carbon adatom on silver (100)
functional: r²SCAN+rVV10
remark: the saddle lies beneath the surface
shortest distance to an Ag atom at the transition state of the lowest-barrier hop: 2.02 Å
vertical distance above the clean surface's outermost atom at the saddle of the minimum-barrier hop: -0.45 Å
Bader charge at the transition state for the most favourable hop: -0.63 e
unsigned Hirshfeld spin moment of the adatom in the transition state for the easiest hop: 0.00 μ_B